Computed values

Calculations on Al₂Pt (Fm-3m, cubic) with PBEsol on rescaled r2SCAN geometries yield a bulk N(E_F) of 0.392 states/(eV atom).